Computed values

r2SCAN+SOC run on Nb2TaVGe2 in Immm finished: density of states within about 0.2 eV of the Fermi energy = 0.573 states/eV per atom
optB88-vdW run on TiSeTe in P3m1 finished: density of states within about 0.2 eV of the Fermi energy = 0.415 states/eV per atom, ⟨vF⟩ = 3.002 10⁵ m/s
DFT-PBEsol run on Nb3Ru4Al in R-3m (remark: doubtful: the average over energy may be far from the value at the Fermi level itself, and can even change the other way) finished: density of states within about 0.2 eV of the Fermi energy = 0.910 states/eV per atom
r2SCAN-L run on Pt6AgAu in P4/mmm, +3% biaxial strain in the (001) plane finished: density of states within about 0.2 eV of the Fermi energy = 0.968 states/eV per atom, avg. in-plane stress (+ = tension) = 4.209 GPa